Computed values

| Compound | Space group | System | Method | Cell volume per atom [A^3/atom] |
|---|---|---|---|---|
| tin aluminum oxide SnAl$_2$O$_4$ | Cmcm | - | r²SCAN | 10.6 |
| CS2 | R-3c | at 1 GPa | r2SCAN+D3(BJ) | 23.3 |
| YSc2InN4 | P2/m | - | GGA-PBEsol | 12.3 |
| stannite Cu$_2$HgSiTe$_4$ | - | under 2 GPa | GGA-PBEsol | 26.5 |